hydroxylated, reconstructed SrO-terminated (001) surface of tetragonal SrTiO₃, with OH bridging two Sr and lattice OH, after replacing 5.0 OH per nm² by Br, surface unit cell of 1.21 nm² by r²SCAN+rVV10 (remark: a rebuilt layer, which a real surface needn't reach; from a provisional projection) => initial-state average ICOHP of the back bonds to O left unbroken, for surface Ti that gains 1 added Br neighbors -4.83 eV, post-modification mean ICOHP of surviving back bonds to O at surface Ti bonded to 1 added Br -5.06 eV
hydroxylated α-Al2O3(1-102), with 4.1 terminal OH and 4.1 bridging OH per nm², after adsorbing 1.6 HF per nm², 1.22 nm² cell by r²SCAN+rVV10 (remark: from a provisional projection; the starting surface has a lower form) => initial-state average ICOHP of the back bonds to O left unbroken, for surface Al that gains 1 added F neighbors -4.15 eV, post-modification mean ICOHP of surviving back bonds to O at surface Al bonded to 1 added F -4.44 eV
initially bare α-quartz SiO2(0001), closed by siloxane bridges, after replacing 3.5 O per nm² by S, surface unit cell of 1.44 nm² by r²SCAN+rVV10 (remark: from a provisional projection) => average ICOHP per intact Si–O backbond prior to modification, for raised surface Si coordinated to 2 added S -9.09 eV, average ICOHP(Si–O) after modification over the back bonds that remain intact for a lifted surface Si bound to 2 added S -8.24 eV